First-principles data

According to HSE06 on r2SCAN+rVV10 geometries, a free-standing (010) slab of polar orthorhombic (Pca21) Hf0.5Zr0.5O2 with 6 cation layers (pristine surfaces, applied biaxial strain -1.5%, c-axis polarization, Hf and Zr occupying alternate cation planes) (remark: not checked against measurements; it may have no barrier to the lower form; only metastable) has a surface energy (mean of both faces, relative to the equally strained crystal) of 1.90 J/m², an energy relative to the bulk monoclinic (P21/c) phase without strain of 595.6 meV per cation and a magnitude of the difference between its faces' vacuum levels of 0.00 eV.